DFT results

Compound & Symmetry & Functional & Remark & Result \\
\hline
monoclinic Cs2Pt(CN)4Cl2 & C2/c & DFT (r2SCAN) & - & N 2p orbital occupancy per atom 3.6; mean energy of the filled nitrogen 2p states measured from the valence band edge -1.64 eV; Cl 3p orbital occupancy per atom 5.4; mean energy of the filled chlorine 3p states measured from the valence band edge -1.10 eV \\
tetragonal Sr2Ca2Sb2S & I4/mmm & hybrid DFT (HSE06) & - & calculated bandgap energy 1.38 eV \\
triclinic C15H19CoO & P-1 & r2SCAN+rVV10 shifted to the HSE06 gap & - & photon energy at which the direct absorption coefficient reaches 1 μm⁻¹ 3.88 eV; calculated onset energy in excess of the band gap Eg 0.02 eV; photon energy at which the direct absorption coefficient reaches 10 μm⁻¹ 3.90 eV; coefficient of direct absorption for 589 nm light 0.00 per μm; ideal solar conversion efficiency of a 0.5 micron thick PV cell without phonon-assisted absorption 0.1 % \\
tetragonal W-Pd-Cu compound WPd5Cu4 & P4/mmm & DFT (r2SCAN) & metallic, and in good metals electrons carry most of the heat & Pugh's ductility index (B/G) 2.90; longitudinal sound velocity 4.84 km s⁻¹; shear-wave speed cs 2.35 km s⁻¹; average sound velocity 2.64 km s⁻¹; Debye temperature TD 330 K; minimum lattice thermal conductivity κ_min 0.93 W/m·K \\